Calculated properties

- Nb₂MoCN₂ (P3m1), antimony at the niobium position (next to 3 C and 3 N), 1 in every 8 substituted: r²SCAN a 2.946 Å, unit-cell parameter c 8.706 Å, average distance from the impurity site to the 6 nearest atoms 2.396 Å, ΔV/V (per-atom volumes) 1.693 %
- Ir-Ni compound Ir₃Ni, slab model of the (100) surface, around 8 Å in thickness: GGA-PBEsol a 3.743 Å, unit cell dimension b 7.555 Å, average nearest-neighbour interatomic distance 2.572 Å, thickness excluding van der Waals radii 5.505 Å
- ilmenite-type LiNbO3 (R-3), Te substituting for Nb, 1 in 8: WC total spin magnetic moment of the cell 1 Bohr magnetons, largest local magnetic moment (spin contribution) 0.156 Bohr magnetons
- Zr₂TiSnS₂Se₆ (P1): rVV10 average distance d_avg from Ti to the 6 nearest atoms 2.588 Å